Computed values

With DD-r2SCAN, we obtain for N on O's site in HfO2 [Pca21] (on the O site with 3 Hf neighbours at a mean 2.10 Å, net spin 1 μB at charge +4 and 0 μB at charge +3) (remark: it has rearranged away from the named sites; one charge is never the lowest (negative U); such values missed their lab check) an emission width at 0 K (electron capture at charge +4) of 0.59 eV.